Calculated properties

Calculations on cubic Fr2NaCmI6 in Fm-3m with HSE06 yield a theoretical band-gap energy of 4.16 eV.
With HSE06, we obtain for KTlBeF6 in P21/m a theoretical direct band gap of 5.44 eV, a theoretical band gap in the presence of spin-orbit coupling of 5.35 eV and a theoretical Eg^dir (with SOC) of 5.44 eV.